DFT results

r²SCAN predicts that Y$_3$Mg$_3$PdCuGa (P$\bar{6}$) has a density of states at the Fermi level of 0.83 per eV per atom. r2SCAN+rVV10 predicts that elpasolite Cs2LiYCl6 (Fm-3m) has a highest nuclear quadrupole resonance frequency of chlorine of 4.22 MHz. r2SCAN+U predicts that BaPuO$_4$ (Pbcm) has a distance to the convex hull of 0.0 meV/atom and a theoretical density of 7.77 g/cm^3. r2SCAN+U predicts that Pb$_2$Cu(AsO$_4$)$_2$ (C2/m) has a formation energy from the elements of -1.41 eV/atom.